Computed values

one Ca atom on a substrate-free 1T-PtS2 single layer with an isolated S vacancy in the upper atomic plane of S (initial adsorption site, atom arriving from below) was studied in r2SCAN+rVV10, where its QB(Ca) equals 1.51 e, its Hirshfeld atomic spin moment, Ca equals 0.00 μ_B, its net magnetic moment (spin) equals 0.0 μ_B, its closest Ca–S distance equals 2.61 Å and its closest Ca–Pt distance equals 2.85 Å.
Within r2SCAN, Ca on Ga's site next to interstitial Ga in beta-Ga2O3 (space group C2/m) (charge +2, on the Ga site with 4 O at 1.84 to 1.87 Å and the Ga site with 6 O at 1.94 to 2.07 Å, atom: Ca with 7 O at 2.05 to 2.59 Å, part of the defect) is found to have a Ca Bader charge q (ground state) of 1.53 e.
A Ca-on-Al substitution (Ca(Al)) in cubic AlMo3 (space group Pm-3n) was studied in r2SCAN, where its net Bader charge of calcium equals 1.03 e, its μ(Ca) equals 0 μ_B, its relaxation volume equals 8.8 Å^3 and its nearest Ca–Mo separation equals 2.84 Å.